Computed values

reaction RuO(cymene)* → RuO* + cymene* on Ru(10-15), cymene: p-cymene / optB88-vdW//rev-vdW-DF2 (remark: this method puts whole depositions too far uphill; a bond is so stretched that an adsorbate may be little more than its pieces) / reaction energy (each species adsorbed separately): -0.41 eV
step in which adsorbed MoCl₄ and adsorbed Al react to give adsorbed MoCl₃ and adsorbed AlCl on Mo(111) / optB88-vdW//rev-vdW-DF2 (remark: this method puts whole depositions too far uphill) / reaction energy (each species adsorbed separately): -1.65 eV